Calculations on diffusion of the pair of substitutional Si and a vacancy on Al sites along the Σ5 (310)[001] symmetric tilt grain boundary in θ-CuAl2 with RPBE (remark: not checked against measurements) yield a ΔE_seg (reference: same defect in bulk CuAl2, negative = segregation favored) of -0.96 eV.